Computed values

Task: estimate the r²SCAN+rVV10 result for an unsupported (100) nanosheet comprising 6 cationic layers of orthorhombic Pca21-Hf₀.₅Zr₀.₅O₂ (2 HCl adsorbed for every 26 Å² of each face, alternately stacked Hf and Zr planes, polar direction parallel to c) (remark: not checked against measurements; the bare film is only metastable; sensitive to the arrangement of H).
Answer: shift in bulk-based ionization potential from the bare-slab value (averaged over both surfaces) 0.93 eV

Task: estimate the HSE06 on r²SCAN+rVV10 geometries result for a free-standing (100) film of 6 cation layers cut from antipolar orthorhombic (Pbca) ZrO2 (indexed on a 10.1 × 5.3 × 5.1 Å cell, with 2 H2O taken up on each face per 27 Å² cell) (remark: not checked against measurements; the bare film is only metastable; sensitive to the arrangement of H).
Answer: shift in bulk-based ionization potential from the bare-slab value (averaged over both surfaces) -0.41 eV